PBEsol gives the (100) surface of V3Mo8 in C2/m (14.1 Å film) a mean density of states in a window of roughly ±0.2 eV centred on E_F of 0.779 states/eV per atom.